{"formula": "Al2Ga4P3As3", "sg": "Pm, #6", "case": "under uniaxial strain of +2.4% in the [100] direction", "xc": "PBEsol+D3(BJ)", "hole mass (harmonic mean over directions) [m_e]": 0.177}
{"formula": "aluminum(II) oxide", "sg": "Imm2, #44", "xc": "GGA-PBEsol", "hole mass (harmonic mean over directions) [m_e]": 1.387, "shear modulus (Hill average) [GPa]": 41.38, "Young's modulus (Hill average) [GPa]": 109.8, "Poisson's ratio (Hill average)": 0.327, "longitudinal speed of sound in a polycrystal [km/s]": 8.132}
{"formula": "HT-cuprous cyanide", "case": "using the AgCN cell parameters", "xc": "rev-vdW-DF2", "hole mass (harmonic mean over directions) [m_e]": 3.022, "shear modulus (Hill average) [GPa]": 10.39, "Young's modulus (Hill average) [GPa]": 22.50, "elastic constant C11 [GPa]": 5.32, "elastic constant C12 [GPa]": 1.41}
{"formula": "InB2N3", "sg": "P63/m, #176", "case": "pressure: 2 GPa", "xc": "r²SCAN+rVV10", "remark": "doubtful", "hole mass (harmonic mean over directions) [m_e]": 1.576}
{"formula": "C24H20Si", "sg": "P-421c", "case": "-1% biaxial strain in the (110) plane", "xc": "r²SCAN+D3(BJ)-ATM", "hole mass (harmonic mean over directions) [m_e]": 2.652}
{"formula": "C4H6N4O3S2", "sg": "P-1", "case": "-1.5% biaxial strain in the (100) plane, other dimensions held", "xc": "r²SCAN+D3(BJ)", "remark": "doubtful", "hole mass (harmonic mean over directions) [m_e]": 5.509}
{"formula": "rock salt calcia", "xc": "GLLB-SC", "hole mass (harmonic mean over directions) [m_e]": 1.117}
{"formula": "Al6GaBN8", "sg": "P3m1, #156", "case": "using the InAl6BN8 cell parameters", "xc": "GGA-PBEsol", "hole mass (harmonic mean over directions) [m_e]": 0.718}
{"formula": "Hf3Sr4O10", "sg": "I4/mmm, #139", "case": "biaxially strained by +1% in the (110) plane, cell otherwise fixed", "xc": "GGA-PBEsol", "hole mass (harmonic mean over directions) [m_e]": 1.347, "energy relative to the unstrained cell [meV/atom]": 2.815, "mean in-plane stress, positive in tension [GPa]": 3.409}
{"formula": "CuAg2PO4", "sg": "P1, #1", "case": "under uniaxial strain of -0.8% in the [001] direction", "xc": "r²SCAN", "hole mass (harmonic mean over directions) [m_e]": 2.670, "energy relative to the unstrained cell [meV/atom]": 0.251, "uniaxial stress, positive in tension [GPa]": -0.482}
{"formula": "Cd3Hg2S4Se", "sg": "I-4m2, #119", "xc": "LDA", "remark": "doubtful: the gap is so narrow that the bands may be inverted", "hole mass (harmonic mean over directions) [m_e]": 0.090}
{"formula": "TiGeO4", "sg": "I41/amd, #141", "case": "using the ZrGeO4 cell parameters", "xc": "SCAN+rVV10", "hole mass (harmonic mean over directions) [m_e]": 2.470}
{"formula": "HgCa2O2I2", "sg": "C2/m, #12", "case": "using the Ca2HgO2Br2 cell parameters", "xc": "MGGAC", "hole mass (harmonic mean over directions) [m_e]": 0.562}
{"formula": "ZnHgMg2Se3S", "sg": "Cm, #8", "xc": "GLLB-SC", "hole mass (harmonic mean over directions) [m_e]": 0.424}
{"formula": "La4SiGeBr4", "sg": "P2/m", "case": "+1.2% shear strain between [100] and [010]", "xc": "r²SCAN+D3(BJ)", "remark": "doubtful", "hole mass (harmonic mean over directions) [m_e]": 0.936}
{"formula": "Al2CuLiSe2S2", "sg": "C2, #5", "xc": "r²SCAN+rVV10", "remark": "doubtful", "hole mass (harmonic mean over directions) [m_e]": 2.671}
{"formula": "Sn4ZrS4Se6", "sg": "P3m1, #156", "xc": "LDA", "hole mass (harmonic mean over directions) [m_e]": 0.829}
{"formula": "Zn3Mg2S3Te2", "sg": "R3m, #160", "xc": "r²SCAN", "hole mass (harmonic mean over directions) [m_e]": 0.333}
{"formula": "tungstic oxide", "sg": "P-421m, #113", "xc": "LAK", "remark": "doubtful", "hole mass (harmonic mean over directions) [m_e]": 1.661}
{"formula": "Mg2Cd2ZnTe5", "sg": "Imm2", "xc": "vdW-DF-cx", "hole mass (harmonic mean over directions) [m_e]": 0.295}
{"formula": "Ga2Y2Sc3N7", "sg": "R3m, #160", "case": "(0001) in-plane biaxial strain of -1.2%", "xc": "r²SCAN", "hole mass (harmonic mean over directions) [m_e]": 0.669, "energy relative to the unstrained cell [meV/atom]": 5.136, "mean in-plane stress, positive in tension [GPa]": -5.707}
{"formula": "Li2MgGeS4", "sg": "I-42m, #121", "case": "using the MgLi2SnS4 cell parameters", "xc": "HSE", "remark": "doubtful", "hole mass (harmonic mean over directions) [m_e]": 1.553}
{"formula": "C4H4GaI3N2", "sg": "P-1, #2", "case": "(001) in-plane biaxial strain of -0.8%", "xc": "rVV10", "remark": "doubtful", "hole mass (harmonic mean over directions) [m_e]": 1.721}
{"formula": "C5FeSe5", "sg": "C2/c, #15", "xc": "LDA+U", "hole mass (harmonic mean over directions) [m_e]": 0.868}
{"formula": "C8H18As2O4", "sg": "C2/m, #12", "xc": "HISS", "remark": "doubtful", "hole mass (harmonic mean over directions) [m_e]": 6.100}
{"formula": "AgC2N3", "sg": "Pnma", "case": "+1.2% biaxial strain in the (100) plane", "xc": "r²SCAN", "hole mass (harmonic mean over directions) [m_e]": 1.236, "energy relative to the unstrained cell [meV/atom]": -0.088, "mean in-plane stress, positive in tension [GPa]": 0.251}
{"formula": "Rb2SiAsP", "sg": "Ima2, #46", "xc": "r²SCAN", "hole mass (harmonic mean over directions) [m_e]": 0.852}
{"formula": "Be2Mg3Se2Te3", "sg": "R3m", "xc": "SCAN+rVV10", "hole mass (harmonic mean over directions) [m_e]": 0.482}
{"formula": "C6H4ClNO2", "sg": "P1, #1", "case": "pressure: 2 GPa", "xc": "rVV10", "remark": "doubtful", "hole mass (harmonic mean over directions) [m_e]": 3.922}
{"formula": "VNa2AgSe4", "sg": "I-42m, #121", "case": "using the KNa2VSe4 cell parameters", "xc": "r²SCAN", "hole mass (harmonic mean over directions) [m_e]": 0.840}
{"formula": "BaPb2Te3", "sg": "P-3m1", "case": "+1% biaxial strain in the (0001) plane, other dimensions held", "xc": "GLLB-SC", "hole mass (harmonic mean over directions) [m_e]": 0.393}
{"formula": "HfTeHI", "sg": "R3m, #160", "case": "+6.75% shear, axes [1-100] and [0001]", "xc": "rVV10", "hole mass (harmonic mean over directions) [m_e]": 0.607, "energy relative to the unstrained cell [meV/atom]": 4.011, "shear stress [GPa]": 0.877}